Simulation summary

| Compound | Case | Method | Remark | Electron Schottky barrier height with polarization pointing away from the interface [eV] | Electron injection barrier at the electrode to which the polarization points [eV] | Hole barrier height for polarization directed away from the interface [eV] | Hole barrier Φ$_{h}$ at the interface with positive bound polarization charge [eV] |
|---|---|---|---|---|---|---|---|
| wurtzite Al$_{0.67}$Sc$_{0.33}$N(0001) film sandwiched between two Mo(110) electrodes under short-circuit boundary conditions | 8 cation planes thick, ordered alloy with zigzag chains of the rarer cation, bcc Mo strained to fit the film, single domain, with Si in place of all the outermost cations at its top interface, polarized away from the top interface | RPBE on r²SCAN+rVV10 geometries | the same calculation in HSE06 missed its lab check; an interface reacted | 0.68 | 1.19 | 2.15 | 1.64 |
| tetragonal BaTiO$_{3}$(001) thin film (space group P4mm) with platinum (001) top and bottom electrodes shorted together | 17 cation planes thick, ending in TiO2, fcc Pt strained to fit the film, abrupt single-domain model, with Hf in place of all the outermost cations at its top interface, polarized toward the top interface, reached by spontaneous reversal from the opposite polarity | PBEsol with a finer k-mesh on r²SCAN+rVV10 geometries | the same calculation in HSE06 missed its lab check; a band edge may be pinned at the Fermi level | 0.27 | 0.41 | 1.56 | 1.42 |